1. a-SiO₂ with 4.1 OH/nm², etch step (*O)3Si(OH) + HI(g) → (*O)3SiI + H2O(g) (HI replacing OH), at a site where one Si atom starts bonded to O at 1.59, O at 1.61, O at 1.64, O at 1.65 Å, 1.45 nm² cell: transition-state theory on rev-vdW-DF2//r²SCAN+rVV10 (remark: r2SCAN+rVV10 missed its lab check on barriers; a lower path may exist; one patch of a glass that a learned potential made; one site of one small amorphous model; the surface is metastable, as it has a lower form) log10(rate/s⁻¹) per free site, from the gas at 1 Torr and 25 °C -20.1, log10(rate/s⁻¹) per free site, from the gas at 1 Torr and 250 °C -10.4, log10(rate/s⁻¹) per free site, from the gas at 1 Torr and 600 °C -5.1, log10 of the rate coefficient in s⁻¹ for crossing the activation barrier from the adsorbed state, 25 °C -15.5, log10 of the rate coefficient in s⁻¹ for crossing the activation barrier from the adsorbed state, 250 °C -3.3, log10 of the rate coefficient in s⁻¹ for crossing the activation barrier from the adsorbed state, 600 °C 3.2
2. silicon, complex formed by Bi at a substitutional site and interstitial N (Bi(Si)–Nᵢ), charge +1, Cs symmetry: r2SCAN meta-GGA N–Si separation averaged over 3 neighbours of the defect's nitrogen atom (64-site supercell, single-k-point sampling) 1.733 Å, total spin moment m_spin 1 Bohr magnetons